{"formula": "hexagonal NbSSe", "sg": "P-6m2", "case": "neutral vacant selenium site, 24-atom cell, μi = μi(pure element)", "xc": "PBE+D3(BJ)", "formation energy [eV]": 2.41}
{"formula": "AlB2N3", "sg": "I-4m2", "case": "(100) surface, 5.4 Å film", "xc": "DFT (PBEsol)", "theoretical band gap [eV]": 1.91}
{"formula": "triclinic BaFe2P2O8(100) surface", "sg": "P-1", "case": "slab thickness = 8.1 Å", "xc": "vdW-DF-C09", "largest single-site spin moment (m_max) [μ_B]": 3.550}
{"formula": "hexagonal NbWTe4", "sg": "P-6m2", "case": "neutral vacant tellurium site (next to 3 W), 24-atom cell, μi = μi(pure element)", "xc": "DFT (LDA)", "remark": "doubtful: it includes the strain energy of another functional's geometry", "formation energy [eV]": 3.78}
{"formula": "monoclinic LuScTaNbO8", "sg": "P2", "xc": "DFT (r2SCAN)", "conduction-band effective mass [m_0]": 2.72}
{"formula": "Cd3ZnSe2Te2", "sg": "Cm", "case": "(010) surface, 6.6 Å film", "xc": "DFT (PBE)", "mean distance to the closest neighbouring atom [Å]": 2.608, "film thickness t from the outermost nuclear positions [Å]": 5.076, "shortest interatomic distance d_min [Å]": 2.425}
{"formula": "orthorhombic AuCuSn8(010) surface", "sg": "C222", "case": "slab thickness = 6.1 Å", "xc": "DFT (r2SCAN)", "remark": "doubtful", "electronic DOS in a window of about ±0.2 eV centered on the Fermi energy [states/eV per atom]": 0.385}
{"formula": "half-Heusler ScAuSn", "sg": "F-43m", "case": "neutral tin antisite on the gold site, 24-atom host supercell", "xc": "DFT (LDA)", "remark": "doubtful: the moment doesn't fit the electron count, so bands are partly filled on this k-mesh", "total spin moment per cell [μ_B]": 0.752, "largest single-site spin moment (m_max) [μ_B]": 0.075}